## low-density amorphous structure of InGaZnO4 at 4.75 grams per cubic centimetre, Ga atom (with a share of the trapped electrons; neighbours O at 1.83, 1.88 and 1.93 Å; nearest metal Ga at 2.42 Å; 2.96 Å from the defect) at interstitial H (charge -1; as a hydroxyl; nearest metals Ga at 2.4 Å, Zn at 2.6 Å, In at 2.6 Å, Ga at 3.0 Å and Ga at 3.1 Å)
HSE06 on r²SCAN geometries results
remark: such values missed their lab check; a learned potential made the glass; metals trap two of the electrons, and in HSE06 such forms are almost never as stable as charge +1; includes a lasting rearrangement of the glass
C_Q(⁷¹Ga): 25.0 MHz
electric field gradient asymmetry parameter: 0.82

## a-InGaZnO (In:Ga:Zn = 1:2:1), Ga atom (bonded to 4 O; 2.99 Å from the defect) at an O vacancy holding one H (charge +1; as H on metal; the missing O was bonded to 2 In and 1 Ga; nearest metals In at 2.0 Å, In at 2.1 Å, Ga at 3.0 Å, In at 3.3 Å and Zn at 3.3 Å)
DFT-r2SCAN results
remark: such values missed their lab check; a learned potential made the glass
C_Q(⁷¹Ga): 45.8 MHz
electric field gradient asymmetry parameter: 0.57

## amorphous In-Ga-Zn oxide (In:Ga:Zn = 2:1:1), Ga atom (bonded to 4 O at 1.80 to 1.89 Å), defect-free, quenched sample 5
LAK on r²SCAN geometries results
remark: such values missed their lab check; a learned potential made the glass
C_Q(⁷¹Ga): -11.1 MHz

## a-InGaZnO (In:Ga:Zn = 1:3:2), Ga atom (bonded to 4 O; 3.93 Å from the defect) at an O vacancy holding one H (charge +1; as H on metal; the missing O was bonded to 2 Ga and 1 Zn; nearest metals Ga at 1.7 Å, Zn at 1.9 Å, Ga at 2.1 Å, Ga at 2.9 Å and In at 3.5 Å)
HSE06 on r²SCAN geometries results
remark: such values missed their lab check; a learned potential made the glass
C_Q(⁷¹Ga): -17.8 MHz

## amorphous gallium zinc oxide with an atomic Ga:Zn ratio of 1:1, Ga atom (bonded to 4 O; 3.78 Å from the defect) at an O vacancy holding one H (charge +1; as H on metal; the missing O was bonded to 1 Ga and 3 Zn; nearest metals Zn at 1.7 Å, Zn at 1.8 Å, Zn at 2.6 Å, Ga at 3.2 Å and Ga at 3.2 Å)
LAK on r²SCAN geometries results
remark: such values missed their lab check; a learned potential made the glass; includes a lasting rearrangement of the glass; the sign means little, as η is near 1
C_Q(⁷¹Ga): 27.7 MHz

## amorphous indium gallium oxide with an atomic In:Ga ratio of 1:1, Ga atom (bonded to 4 O; 3.40 Å from the defect) at an O vacancy (charge 0; the missing O was bonded to 3 In; nearest metals In at 1.7 Å, In at 1.9 Å, In at 2.6 Å, Ga at 3.4 Å and Ga at 3.5 Å)
DFT-r2SCAN results
remark: such values missed their lab check; a learned potential made the glass
C_Q(⁷¹Ga): 20.6 MHz
electric field gradient asymmetry parameter: 0.84

## amorphous form of Ga2O3, Ga atom (bonded to 6 O; to 5 O without the defect; 2.40 Å from the defect) at interstitial H (charge -1; as a hydroxyl; nearest metals Ga at 2.4 Å, Ga at 2.4 Å, Ga at 2.8 Å, Ga at 3.2 Å and Ga at 3.4 Å)
HSE06 on r²SCAN geometries results
remark: such values missed their lab check; a learned potential made the glass; metals trap two of the electrons, and in HSE06 such forms are almost never as stable as charge +1; includes a lasting rearrangement of the glass
C_Q(⁷¹Ga): -14.6 MHz

## amorphous In-Ga oxide (In:Ga = 1:5), Ga atom (with a share of the trapped electrons; neighbours O at 1.85, 1.98, 2.03 and 2.05 Å; nearest metal Ga at 2.55 Å; 2.21 Å from the defect) at an O vacancy holding one H (charge -1; as H on metal; the missing O was bonded to 3 Ga; nearest metals Ga at 2.1 Å, Ga at 2.2 Å, Ga at 2.3 Å, Ga at 3.1 Å and Ga at 3.7 Å)
DFT-r2SCAN results
remark: such values missed their lab check; a learned potential made the glass; metals trap two of the electrons, and in HSE06 such forms are almost never as stable as charge +1; includes a lasting rearrangement of the glass
C_Q(⁷¹Ga): -24.0 MHz
electric field gradient asymmetry parameter: 0.49

## a-InGaZnO (In:Ga:Zn = 3:1:1), Ga atom (bonded to 5 O; 3.23 Å from the defect) at an O vacancy holding one H (charge -1; as H on metal; the missing O was bonded to 2 In and 2 Zn; nearest metals Ga at 1.6 Å, In at 1.6 Å, Zn at 2.1 Å, Ga at 3.2 Å and Zn at 3.4 Å)
LAK on r²SCAN geometries results
remark: such values missed their lab check; a learned potential made the glass; it may ionize in a larger cell; metals trap two of the electrons, and in HSE06 such forms are almost never as stable as charge +1
C_Q(⁷¹Ga): -15.8 MHz

## a-InGaZnO (In:Ga:Zn = 2:2:1), Ga atom (bonded to 5 O; 3.63 Å from the defect) at interstitial H (charge -1; as H on metal; nearest metals Zn at 1.6 Å, In at 2.3 Å, In at 2.6 Å, Ga at 3.4 Å and In at 3.6 Å)
DFT-r2SCAN results
remark: such values missed their lab check; a learned potential made the glass; usually not the lowest form at this charge
C_Q(⁷¹Ga): -12.8 MHz
electric field gradient asymmetry parameter: 0.49

## amorphous In-Ga-Zn oxide (In:Ga:Zn = 2:1:3), Ga atom (bonded to 5 O; 2.79 Å from the defect) at an O vacancy (charge 0; the missing O was bonded to 1 In, 1 Ga and 2 Zn; nearest metals Ga at 1.7 Å, In at 1.9 Å, Zn at 2.0 Å, Zn at 2.6 Å and Ga at 2.8 Å)
HSE06 on r²SCAN geometries results
remark: such values missed their lab check; a learned potential made the glass; it may ionize in a larger cell
C_Q(⁷¹Ga): 15.6 MHz

## amorphous indium gallium oxide with an atomic In:Ga ratio of 1:2, Ga atom (bonded to 4 O; 3.37 Å from the defect) at an O vacancy (charge 0; the missing O was bonded to 2 In and 2 Ga; nearest metals Ga at 1.5 Å, In at 1.9 Å, In at 2.3 Å, Ga at 2.5 Å and Ga at 3.4 Å)
DFT-r2SCAN results
remark: such values missed their lab check; a learned potential made the glass
C_Q(⁷¹Ga): -15.5 MHz
electric field gradient asymmetry parameter: 0.19

## a-InGaZnO (In:Ga:Zn = 1:4:1), Ga atom (bonded to 5 O; 3.86 Å from the defect) at interstitial H (charge -1; as a hydroxyl; nearest metals Ga at 2.4 Å, Ga at 2.4 Å, Ga at 2.5 Å, In at 2.7 Å and In at 2.9 Å)
LAK on r²SCAN geometries results
remark: such values missed their lab check; a learned potential made the glass; metals trap two of the electrons, and in HSE06 such forms are almost never as stable as charge +1; includes a lasting rearrangement of the glass
C_Q(⁷¹Ga): 9.8 MHz

## amorphous indium gallium oxide with an atomic In:Ga ratio of 3:1, Ga atom (neighbours O at 1.87, 1.91, 1.95, 1.95 and 2.04 Å; nearest metal In at 2.99 Å; 2.52 Å from the defect) at interstitial H (charge +1; as a hydroxyl; nearest metals Ga at 2.4 Å, In at 2.5 Å, Ga at 2.5 Å, In at 2.6 Å and In at 3.3 Å)
LAK on r²SCAN geometries results
remark: such values missed their lab check; a learned potential made the glass
C_Q(⁷¹Ga): 12.9 MHz
electric field gradient asymmetry parameter: 0.40